Simulation summary

We ran PBEsol on Mg$_2$PtAg intermetallic in P4/mmm and found that its energy of formation is -0.53 eV/atom.

When the iridium silver silicide IrAgSi$_2$ in Pmn2$_1$ is calculated with PET-OMAD-S (machine-learned potential), the energy of formation is -0.19 eV/atom.

When ordered Ta$_{0.25}$Nb$_{0.75}$P in Pmm2 is calculated with PBEsol, the energy of formation is -1.08 eV/atom.

When ScAlIn2O6 in Cm is calculated with r²SCAN, the energy of formation is -2.59 eV/atom.

When HfNbMo2Co4Si4 in Pm is calculated with r²SCAN (remark: doubtful: it includes the strain energy of another functional's geometry), the energy of formation is -0.61 eV/atom.

When CsCl-type iron rhodium is calculated with SevenNet-0 (machine-learned potential), the energy of formation is -0.11 eV/atom.

When ordered ZnIn0.5Al0.5GaO4 in Cm is calculated with MACE-MPA-0+D3(BJ) (machine-learned potential), the energy of formation is -2.08 eV/atom.

When ordered InTe$_{0.5}$Se$_{0.5}$ in R3m is calculated with LDA, the energy of formation is -0.39 eV/atom.

We ran WC on In2AlN2P in Cm (remark: doubtful: it includes the strain energy of another functional's geometry) and found that its energy of formation is -0.25 eV/atom.

When the yttrium scandium aluminum nitride YSc$_2$AlN$_4$ in Cmmm is calculated with PET-OMat-S (machine-learned potential), the energy of formation is -1.62 eV/atom.

We ran LDA on Si$_2$CGe in P3m1 (remark: doubtful: it includes the strain energy of another functional's geometry) and found that its energy of formation is 0.42 eV/atom.

We ran PBEsol on Ti$_4$Fe$_3$Co intermetallic in Im-3m and found that its energy of formation is -0.46 eV/atom.

When YScAl3N5 in Imm2 is calculated with PET-MAD-S 1.6 (machine-learned potential), the energy of formation is -1.48 eV/atom.

When the hafnium tantalum selenide HfTaSe$_4$ in P2/m is calculated with PBE+D3(BJ), the energy of formation is -1.04 eV/atom.

When WMoS$_2$Te$_2$ in Pm is calculated with PET-OMAD-S (machine-learned potential) (remark: doubtful: it includes the strain energy of another functional's geometry), the energy of formation is -0.52 eV/atom.

When Sc$_4$SbAs$_3$Se$_8$Te$_4$ in R3m is calculated with LDA, the energy of formation is -0.79 eV/atom.

We ran PET-OMat-S (machine-learned potential) on ordered TiSi$_{0.75}$Ge$_{0.25}$ in Pmmm and found that its energy of formation is -0.51 eV/atom.

We ran MACE-MPA-0 (machine-learned potential) on W2TaMoGe2Si6 in I4mm and found that its energy of formation is -0.30 eV/atom.

We ran SevenNet-0 (machine-learned potential) on the lanthanum yttrium aluminum oxide LaYAl$_2$O$_6$ in R32 and found that its energy of formation is -3.32 eV/atom.

When the hafnium titanium carbide Hf$_2$TiC$_3$ in P-3m1 is calculated with PET-OMAD-S (machine-learned potential), the energy of formation is -0.95 eV/atom.

We ran PBE+D3(BJ) on GeSiCSn in P3m1 (remark: doubtful: it includes the strain energy of another functional's geometry) and found that its energy of formation is 0.37 eV/atom.

When CsSrBrCl$_2$ in P4mm is calculated with PBEsol, the energy of formation is -2.28 eV/atom.

When Hf$_3$C$_2$N in I4/mmm is calculated with PET-OMat-S (machine-learned potential), the energy of formation is -1.33 eV/atom.

We ran PET-OMat-S (machine-learned potential) on LaTe3 in Cmcm (remark: doubtful: it includes the strain energy of another functional's geometry) and found that its energy of formation is -1.06 eV/atom.

We ran MACE-MPA-0 (machine-learned potential) on the thallium indium zirconium oxide TlInZr$_2$O$_6$ in Amm2 and found that its energy of formation is -2.39 eV/atom.

We ran PET-MAD-S 1.6 (machine-learned potential) on Ga$_5$PN$_3$As in Cm and found that its energy of formation is -0.36 eV/atom.

When TiTaGe$_2$Si$_2$ in C2 is calculated with rev-vdW-DF2 (remark: doubtful: it includes the strain energy of another functional's geometry), the energy of formation is -0.34 eV/atom.

We ran WC on TiTaSi4 in F222 (remark: doubtful: it includes the strain energy of another functional's geometry) and found that its energy of formation is -0.60 eV/atom.

When Lu3ScOs8 in P3m1 is calculated with r²SCAN, the energy of formation is -0.43 eV/atom.

When the copper indium hafnium oxide CuInHfO$_4$ in Imma is calculated with vdW-DF-cx (remark: doubtful: it includes the strain energy of another functional's geometry), the energy of formation is -2.12 eV/atom.

When the yttrium scandium indium nitride Y$_2$Sc$_2$In$_3$N$_7$ in Imm2 is calculated with r²SCAN, the energy of formation is -1.12 eV/atom.

When In$_4$Al$_3$GaS$_3$Se$_5$ in Pm is calculated with LDA, the energy of formation is -0.66 eV/atom.